Q: What does HSE06+D3 give for Ti(Sn) in trigonal HfSnPtS6 in #156 (1 in 4)?
A: The lattice parameter a is 3.577 Å, the length of lattice vector c is 17.33 Å, the mean dopant–neighbour distance over the 6 closest atoms is 2.457 Å and the lattice volume change on a per-atom basis is -1.049 %.

Q: What does r²SCAN give for La(Ca) in orthorhombic Ca2Rh4InGa3 in #21 (1 in 6)?
A: The lattice parameter a is 6.106 Å, the lattice parameter b is 6.104 Å, the length of lattice vector c is 10.17 Å, the mean dopant–neighbour distance over the 17 closest atoms is 3.343 Å and the lattice volume change on a per-atom basis is 0.574 %.

Q: What does r²SCAN give for Rb(Ba) in cubic Ba2OsInO6 in #225 (1 in 6) (remark: not the ground state)?
A: The lattice parameter a is 8.221 Å, the mean dopant–neighbour distance over the 12 closest atoms is 2.951 Å and the lattice volume change on a per-atom basis is -0.577 %.

Task: estimate the r²SCAN result for a sheet of BiSbTe3.
Answer: lattice parameter a 4.345 Å, lattice parameter b 7.537 Å, mean NN distance 3.063 Å, thickness t measured between outermost atomic centres 7.461 Å and mean nearest-neighbour (NN) distance of tellurium for a coordination number of 3 3.086 Å

Task: estimate the r²SCAN result for orthorhombic TiPt5 in #65.
Answer: lattice parameter a 3.879 Å, lattice parameter b 11.81 Å, length of lattice vector c 3.967 Å, density ρ 18.70 g/cm³, mean NN distance 2.718 Å and min. internuclear distance 2.695 Å

Task: estimate the r²SCAN result for Pb(Sb) (site 2 of 3) in orthorhombic La2Pd3AuSb4 in #21 (1 in 12).
Answer: lattice parameter a 6.652 Å, lattice parameter b 6.648 Å, length of lattice vector c 10.64 Å, mean dopant–neighbour distance over the 4 closest atoms 2.778 Å and lattice volume change on a per-atom basis 0.332 %

Task: estimate the r²SCAN result for Sb substituting for Sn in SrMg2SnSi in I4mm (1 in 5).
Answer: lattice parameter a 4.616 Å, length of lattice vector c 11.90 Å, mean dopant–neighbour distance over the 5 closest atoms 2.895 Å and lattice volume change on a per-atom basis 0.243 %

Q: What does r²SCAN give for Si substituting for As in Ca3AsP2 in P-62m (1 in 6)?
A: The lattice parameter a is 7.721 Å, the length of lattice vector c is 5.798 Å, the mean distance between the dopant and the closest atom is 2.374 Å and the lattice volume change on a per-atom basis is 0.137 %.

Q: What does r²SCAN give for tetragonal ScFeAl2 in #123?
A: The lattice parameter a is 3.080 Å, the length of lattice vector c is 6.694 Å, the density ρ is 4.046 g/cm³, the mean NN distance is 2.658 Å and the min. internuclear distance is 2.557 Å.

Task: estimate the HSE result for monoclinic Cd3SSeTe in #9.
Answer: lattice parameter a 13.13 Å, lattice parameter b 7.596 Å, length of lattice vector c 8.364 Å, density ρ 5.370 g/cm³, mean NN distance 2.617 Å and conventional-cell β 121.4 °

Task: estimate the r²SCAN result for a vanadium dopant on a tantalum site (site 2 of 2) in monoclinic Ta2NbWSi8 in #10 (1 in 8).
Answer: lattice parameter a 6.519 Å, lattice parameter b 3.238 Å, length of lattice vector c 8.672 Å, mean dopant–neighbour distance over the 10 closest atoms 2.625 Å and lattice volume change on a per-atom basis -0.738 %

Task: estimate the r²SCAN+rVV10 result for Ir(Sb) in rhombohedral SnSb2Te4 in #166 (1 in 8).
Answer: lattice parameter a 4.295 Å, length of lattice vector c 41.77 Å, mean dopant–neighbour distance over the 6 closest atoms 2.726 Å and lattice volume change on a per-atom basis -2.450 %